Simulation summary

- fragmentation of CN into nitrogen and carbon atoms in the vapor phase, parent molecule: cyano radical: B2GP-PLYP-D3(BJ)//ωB97X-D3(BJ) (remark: not checked against measurements) bond dissociation energy at 0 K 7.45 eV